V3Fe (Pm-3n), biaxially strained by -0.75% in the (001) plane by PET-OMat-S (machine-learned potential) → E(ε) − E(0) 2.007 meV atom⁻¹, mean biaxial stress (tension positive) -3.422 GPa
ordered Cs0.5Li0.5I (P4/nmm), ε_[001] = -3%, uniaxial by GAM → E(ε) − E(0) 3.130 meV atom⁻¹, longitudinal stress in uniaxial tension (+) or compression (−) -0.685 GPa
zinc-blende ZnS, -3% strain along [001], no Poisson relaxation by r2SCAN → E(ε) − E(0) 6.427 meV atom⁻¹, longitudinal stress in uniaxial tension (+) or compression (−) -3.364 GPa
CsAlSeS (Ama2), ε_[001] = +1%, uniaxial by MACE-MPA-0 (machine-learned potential) → E(ε) − E(0) 0.117 meV atom⁻¹, longitudinal stress in uniaxial tension (+) or compression (−) 0.104 GPa
BaTiP2S8 (P-3), +4.5% biaxial strain in the (0001) plane, other dimensions held by vdW-DF-C09 → E(ε) − E(0) 28.26 meV atom⁻¹, mean biaxial stress (tension positive) 4.239 GPa
Mn5Fe (P-62m), +2.25% shear strain between [11-20] and [1-100] by MEAM (force field) → E(ε) − E(0) 0.758 meV atom⁻¹, shearing stress (τ) 0.877 GPa
MgCd2Se3 (Cmc21), biaxially strained by -1% in the (001) plane by PBEsol → E(ε) − E(0) 1.372 meV atom⁻¹, mean biaxial stress (tension positive) -0.806 GPa
AgAlS2 (P3m1), (11-20)-plane biaxial strain: +1.5%, cell clamped out of plane by PBEsol → E(ε) − E(0) 5.193 meV atom⁻¹, mean biaxial stress (tension positive) 3.076 GPa
BaCu3O4 (Cmmm), ε_[001] = +1.5%, uniaxial by CHGNet 0.3.0 (machine-learned potential) → E(ε) − E(0) 0.472 meV atom⁻¹, longitudinal stress in uniaxial tension (+) or compression (−) 0.460 GPa
β-NaFeO2-type ZnGeN2, ε_[100] = +1%, uniaxial by r2SCAN → E(ε) − E(0) 0.973 meV atom⁻¹, longitudinal stress in uniaxial tension (+) or compression (−) 2.754 GPa
AlSb (P63/mmc), +2% biaxial strain in the (0001) plane by rMS-RPBEl (remark: doubtful) → E(ε) − E(0) 3.423 meV atom⁻¹
AgTaCl6 (R-3), +1.5% biaxial strain in the (0001) plane by r2SCAN → E(ε) − E(0) 0.990 meV atom⁻¹, mean biaxial stress (tension positive) 0.395 GPa
Li2O (P42/mnm), +1.5% strain along [100], no Poisson relaxation by PBEsol → E(ε) − E(0) 0.485 meV atom⁻¹, longitudinal stress in uniaxial tension (+) or compression (−) 1.159 GPa
ordered CdSnAs0.5Sb1.5 (C2), ε_[100] = +3%, uniaxial by SevenNet-l3i5 (machine-learned potential) → E(ε) − E(0) 2.577 meV atom⁻¹, longitudinal stress in uniaxial tension (+) or compression (−) 0.807 GPa
Cs4TlBr5 (I4), -0.5% biaxial strain in the (001) plane by LDA → E(ε) − E(0) 0.375 meV atom⁻¹, mean biaxial stress (tension positive) -0.308 GPa
stibnite-type Bi2S3, strained +3.6% in shear between [010] and [100] by PET-OMat-S+D3(BJ) (machine-learned potential) → E(ε) − E(0) 1.910 meV atom⁻¹, shearing stress (τ) 0.598 GPa